Simulation summary

[HSE06] hafnium(IV) silicate in I41/amd, (H_i–N_O) defect complex, energetically preferred configuration in each charge state (remark: not checked against measurements): ΔE_form at ε_vol = -1.5% (hydrostatic), q = +2, EF at VBM = 101 meV, ΔE_form at ε_vol = +1.5% (hydrostatic), q = +2, EF at VBM = -110 meV, change in defect formation energy at -2% biaxial strain in the (001) plane for charge state +2, with the Fermi level at the VBM = 75 meV, change in defect formation energy at +2% biaxial strain in the (001) plane for charge state +2, with the Fermi level at the VBM = -130 meV, ΔE_form (-1% strain, uniaxial stress ∥ [100], q = +2, EF at VBM, most stable orientation) = -4 meV, ΔE_form (+1% strain, uniaxial stress ∥ [100], q = +2, EF at VBM, most stable orientation) = -51 meV
[r2SCAN] amorphous In-Ga-Zn oxide (In:Ga:Zn = 1:3:6), Zn atom (with a share of the trapped electrons; neighbours O at 1.94, 1.95 and 2.01 Å; nearest metal In at 2.56 Å; 3.58 Å from the defect) at interstitial H (charge -1; as a hydroxyl; nearest metals Zn at 2.3 Å, Zn at 2.4 Å, Ga at 2.6 Å, Zn at 2.6 Å and In at 3.0 Å) (remark: such values missed their lab check; a learned potential made the glass; metals trap two of the electrons, and in HSE06 such forms are almost never as stable as charge +1; includes a lasting rearrangement of the glass): C_Q(⁶⁷Zn) = 13.5 MHz, asymmetry parameter of the nuclear quadrupole interaction = 0.39
[r²SCAN+rVV10] zinc-blende ZnS(110), with one H2S for each top Zn, a third of them split into SH and H, band of the rock of SH2 bonded to Zn (mixed with the wag of SH2 bonded to Zn; the lower in wavenumber of 2 such; 2 modes per cell) at the reacting site before the step S-H* + HfCl4 → S-HfCl3* + HCl, 1.2 nm² cell (remark: not checked against measurements): IR intensity per cell from the dynamic dipole normal to the surface = 3.4 km/mol
[rev-vdW-DF2] surface reaction C2H4_ads → CH2CH_ads + H_ads on single-crystal Ir(100) (remark: this method missed its lab check): energy barrier for the surface reaction from the adsorbed initial state = 0.29 eV, TS energy vs. gas-phase reactant = -1.39 eV
[rev-vdW-DF2] bare rutile TiO2(110), ordered monolayer of the sulfonic acid C10H5F17O3S (R-SO3H → RSO3* + H*, R = 1H,1H,2H,2H-perfluorodecyl, H* on a surface anion), 2.61 molecules per nm², 1 per cell (remark: this kind of calculation missed its lab check; sensitive to the slab's thickness): SAM thickness (uncoated surface's top atom to molecules' top atom, H atoms excluded) = 11.5 Å
[r²SCAN+rVV10//rev-vdW-DF2] SiH3CH3 adsorbed on the Si-terminated (10-12) face of TaSi2 after preadsorption of 7.9 CH3O species per nm², simulation cell of 1.53 nm² in the surface plane (remark: the same calculation in rev-vdW-DF2 missed its lab check on clean surfaces; the surface itself rearranges; the layer rearranges into a lower form than its reference; an adsorbed state may be short-lived; it may split as it lands; the layer has a lower arrangement that the search missed; the search may have missed a lower arrangement of the layer; may include a further rebuilding of the surface): adsorbate binding energy (negative = attractive) = -0.26 eV
[r2SCAN] corundum (aluminum(III) oxide), V_O-mediated S_O diffusion, path: the lowest for long-range travel within one plane, charge 0 (remark: a rival form or path lies close; a doubtful electronic state; not checked against measurements): lowest principal value of the elastic dipole difference, saddle point minus orientation-averaged ground state (positive = expansive) = 1.0 eV, second-largest eigenvalue of the migration dipole tensor P_sad − ⟨Pgs⟩, ground state averaged over its orientations, positive sign for dilation = 10.4 eV, max. principal value of the migration dipole tensor, transition state minus orientational average of the ground state (> 0 for expansion) = 11.5 eV
[r²SCAN on HSE06 geometries] monoclinic zirconium(IV) oxide, Ni_Zr, charge -1, spin 1/2, about C1 symmetry, nucleus: O with 2 Zr at 2.01 to 2.09 Å and 1 Ni at 2.18 Å, 2.18 Å from the atom with the most spin (remark: in a test radical the isotropic part was over 25% off the all-electron value): ¹⁷O isotropic hyperfine coupling constant = -57.0 MHz, anisotropic part b of the ¹⁷O hyperfine interaction (A∥ = a_iso + 2b) = -13.0 MHz